DFT results

| crystal | case | method | remark | Al 2p3/2 core-level shift with respect to the substrate line [eV] |
|---|---|---|---|---|
| hydroxylated α-Al2O3(0001), with 15.3 bridging OH per nm² | Al atom (in C2H6AlO3; bonded to O and C, and to 3 O of the surface) of the adsorbed product of the step O-AlMe2* + O3 → O-AlMe(OOOMe)* (earlier: AlMe3 monomer binds at O-H and loses Me as CH4), coverage 0.73 per nm² | PBEsol ΔSCF on r²SCAN+rVV10 geometries | its lab check passed, but had no case like this; the product may have lower forms | -0.01 |